Within r²SCAN, cadmium beryllium oxide (Cd2BeO3) (space group No. 36) (300 K) is found to have a κ_L,a of 5.0 W/(m K), a phonon thermal conductivity along b of 5.8 W/(m K) and a LTC along the c-axis of 6.4 W/(m K). Within r2SCAN with spin–orbit coupling, copper aluminum hafnium sulfide (CuAlHfS4) (space group No. 74) (remark: The undoped crystal's own electrons and holes change the coefficient by 10 μV/K or more up to 10¹⁹ per cm³ at 600 K and up to 10²⁰ at 900 K, and the second set's often at heavier doping and lower temperature too. Those values, of which some even have their sign reversed, hang on the gap, and on giving electrons and holes the same relaxation time. r2SCAN usually makes a gap too narrow. HSE06 gives these bands a gap of 1.08 eV) is found to have a Seebeck coefficient S of the undoped material at 300 K of -288 μV K⁻¹, a Seebeck coefficient S of the undoped material at 600 K of -117 μV K⁻¹ and a Seebeck coefficient S of the undoped material at 900 K of -78 μV K⁻¹.